an O vacancy near the interface of amorphous Al2O3 on amorphous SiO2, 3.7 Å into the amorphous Al2O3 from interface 1, at a site bonded to 3 Al by DFT-r2SCAN (remark: one site in one model; a metastable level in HSE06; the same calculation in HSE06 missed its lab check) → thermodynamic transition level ε(+1/0) relative to the valence band maximum of amorphous Al$_{2}$O$_{3}$ 1.77 eV
bare W(110), O atom (bonded to C; one of 3 alike) of intact adsorbed Mo(CO)6, coverage 0.88 per nm² by RPBE ΔSCF on r2SCAN+rVV10 geometries (remark: not checked against measurements; at best metastable, as a reacted form is lower; a charge-transfer final state, so the main line may lie higher) → shift in oxygen 1s binding energy, referred to the vacuum level by adding the adsorbate-free surface's work function, from that of oxygen bonded to carbon in molybdenum hexacarbonyl vapor -2.14 eV
gas-phase dissociative ionization e⁻ + GaMe(nPr) → GaMe + nPr⁺ (rearranged) + 2 e⁻ by PBE0-D3(BJ)//ωB97X-D3(BJ) (remark: not checked against measurements) → thermochemical onset at 0 K 8.45 eV
elementary step cyclo[CH$_{2}$CH$_{2}$CH$_{2}$CH$_{2}$CH]* → cyclo[CH$_{2}$CH$_{2}$CH$_{2}$CHCH]* + H* on the Ru(0001) surface by harmonic transition-state theory on r2SCAN+rVV10//rev-vdW-DF2 (remark: the same calculation in rev-vdW-DF2 missed its lab check on barriers) → log10(k$_{1}$/s⁻¹), forward step, T = 200 °C 13.0, log10(k$_{1}$/s⁻¹), forward step, T = 300 °C 13.1, log10(k$_{1}$/s⁻¹), forward step, T = 400 °C 13.1, log10 of the reverse rate constant in s⁻¹ at 300 °C, per site at unit coverages 6.8
cubic diamond (C), Ru in an interstitial position (Ru$_\text{i}$), in the growth that favours it most, with chemical potentials relative to the elements of 0 eV for Ru by r2SCAN with HSE06 band edges (remark: a lower state may be missing; an unsure finite-size correction; not checked against measurements) → energy of formation for net charge +2 with the electron chemical potential at the VBM 16.17 eV
H–I bond scission of HI* to H* + I* over the Al termination of Al$_{3}$Ta(110) by harmonic transition-state theory on rev-vdW-DF2 (remark: this method missed its lab check on barriers; no saddle, as the path falls straight to the products) → log10(k$_{1}$/s⁻¹), forward step, T = 200 °C 13.0, log10(k$_{1}$/s⁻¹), forward step, T = 300 °C 13.1, log10(k$_{1}$/s⁻¹), forward step, T = 400 °C 13.1, log10 of the reverse rate constant in s⁻¹ at 300 °C, per site at unit coverages 1.7, log10 of the reactive sticking probability at 300 °C 0.0
the aqueous cleavage of the Si-N bond of Si(NH2)3-N(SiH3)2 (a cluster model of silicon nitride) by HF with acetic acid, 3 further explicit waters, etchant at 1 mol/L, its parts already together, associative path by ωB97M-V/SMD//B3LYP-D4 (remark: this method missed its lab check; in ωB97M-V/SMD it lies below a neighboring minimum, so is no barrier from that side) → free energy of the hydrogen-transfer transition state TS2 with respect to the isolated reactants at 25 °C -48.4 kJ/mol, ΔG(isolated reactants → H-transfer TS4) at 25 °C -56.5 kJ/mol
the reaction Al(C2H5)I* → Al(C2H5)* + I* on Al-terminated Al3Ti(110) by RPBE//rev-vdW-DF2 (remark: this method puts whole depositions too far uphill) → energy change of the surface reaction, each species adsorbed on its own 0.05 eV
c-Si, substitutional Ga dopant (Ga$_\text{Si}$), charge -1, no free-carrier scattering, 1e20 defects/cm³ by r2SCAN + T-matrix and Boltzmann transport (remark: this method missed its lab check on dopants that give free carriers) → lattice thermal conductivity κ$_{L}$ at 200 K 149 W/m·K, lattice thermal conductivity κ$_{L}$ at 400 K 73.6 W/m·K, lattice thermal conductivity κ$_{L}$ at 600 K 49.9 W/m·K
gaseous AlBr3(C2H4), name: tribromo(ethylene)aluminium by ωB97X-D3(BJ) → r(Al-Br) (center to ligand) 2.252 Å, r(Al-C) (center to ligand) 2.541 Å, smallest angle subtended at aluminum by two bonded bromine atoms 116 deg, max. bond angle Br-Al-Br 117 deg, smallest Br-Al-C2H4 angle 97 degrees, largest Br-Al-C2H4 angle 102 degrees
gas-phase ion-pair formation e⁻ + HfCp(OH)3 → HfCp(OH)2⁺ + OH⁻ + e⁻ by ωB97M-V//ωB97X-D3(BJ) (remark: not checked against measurements) → thermochemical onset at 0 K 9.48 eV
amorphous In-Ga-Zn oxide (In:Ga:Zn = 3:1:2), O atom (bonded to 2 In and 1 Zn; to 3 In and 1 Zn without the defect; 2.50 Å from the defect) at an O vacancy holding one H (charge +1; as H on metal; the missing O was bonded to 3 In; nearest metals In at 2.1 Å, In at 2.2 Å, In at 2.6 Å, Zn at 3.3 Å and Zn at 3.5 Å) by LAK on r2SCAN geometries (remark: such values missed their lab check; a learned potential made the glass) → ¹⁷O quadrupolar coupling constant C_Q 5.27 MHz
α-quartz SiO$_{2}$ (space group P3$_{2}$21, trigonal), complex formed by a substitutional N impurity at the O site and Cu in an interstitial position (N$_\text{O}$–Cu$_\text{i}$), charge +2, spin 1, about C1 symmetry, nucleus: O with 2 Si at 1.68 Å and 1 Cu at 1.91 Å, 3.75 Å from the atom with the most spin by r2SCAN on HSE06 geometries (remark: in a test radical the isotropic part was over 25% off the all-electron value) → Fermi contact hyperfine coupling a$_{iso}$ of ¹⁷O -8.65 MHz, uniaxial hyperfine constant b of the oxygen-17 nucleus (A∥ = a + 2b) -4.18 MHz
amorphous Al2O3 with 7.2 OH per nm², butylamine adsorbed, 1.11 nm² cell, gas at 10 Pa by transition-state theory on rev-vdW-DF2//r2SCAN+rVV10 (remark: not checked against measurements; one patch of a glass that a learned potential made; the slab has a lower form) → log10 of the equilibrium fractional coverage of the molecular (non-dissociated) precursor state at 250 °C, ignoring its reactions -0.3
the first intermediate in the aqueous cleavage of the Si-N bond of Si(NHSiH3)2F-NHSiH3 (a cluster model of silicon nitride) by water (helped by H2SO4), 3 further explicit waters, etchant at 1 mol/L, its parts already together, associative path; at this point: adduct by B3LYP-D4/C-PCM → internuclear distance of the scissile Si–N bond to the leaving group 1.874 Å, length of the new Si-O bond 1.849 Å, angle θ between the newly formed bond and the bond to the leaving group (LG) 87 deg
polar Pca2₁ HfO$_{2}$ with cation-site V and anion-site N fractions of 3.12% and 1.56% respectively, stress-free, one quasi-random Hf31VO63N cell by r2SCAN+rVV10 → Z*(V), mean 4.67 e, Z*(Hf), mean 5.22 e, Z*(O), mean -2.61 e, Z*(N), mean -2.26 e